HSE06 run on SnAs, (100)-oriented slab, about 8 Å thick, with In for the outermost Sn finished: calculated band gap = 0.0 eV
HSE06 run on Sr2AgSbO6 [I4/m, No. 87] finished: calculated band gap = 2.2 eV
r2SCAN+D3(BJ)-ATM run on Ba3Mg4La [P4/mmm, No. 123], (110) surface, 5.9 Å film finished: calculated band gap = 0.0 eV
HSE06 run on CsClF6 [R-3m], (11-20) surface, 14.3 Å film finished: calculated band gap = 4.1 eV
WC run on BaNiGa2 [R-3m], (10-10) surface, 3.6 Å film finished: calculated band gap = 0.0 eV
HSEsol run on ZrTi2C3 [I4/mmm, No. 139], (110) surface, 8.9 Å film finished: calculated band gap = 0.0 eV
WC run on TiMnRuAl [F-43m, No. 216] finished: calculated band gap = 0.0 eV
r2SCAN+SOC run on Zr2Ti3Si4 [P2_1/c, No. 14], (010) surface, 10.2 Å film finished: calculated band gap = 0.0 eV